With DFT-PBEsol, we obtain for a two-dimensional structure of BiSbCl6 an ionization potential of 7.13 eV.

Calculations on a sheet of CdI2 (+1.6% biaxial strain in its plane) with DFT-PBEsol yield an ionization potential of 6.41 eV.

With HSE06@PBE, we obtain for a sheet of HfPt2SSe5 (remark: doubtful) an ionization potential of 6.00 eV.

Calculations on a two-dimensional structure of molybdenum ditelluride (MoTe2) with DFT (r2SCAN) yield an ionization potential of 5.00 eV.

With RPBE, we obtain for a two-dimensional structure of chromium tribromide (CrBr3) an ionization potential of 6.21 eV.

With DFT (LDA), we obtain for a two-dimensional structure of Ga6Te3Se2S (remark: doubtful) an ionization potential of 5.69 eV.

Calculations on a two-dimensional structure of indium monotelluride (InTe) (+1% in-plane biaxial strain) with DFT-PBE yield an ionization potential of 5.38 eV.

Calculations on a two-dimensional structure of WTeSe with DFT (r2SCAN) yield an ionization potential of 4.99 eV.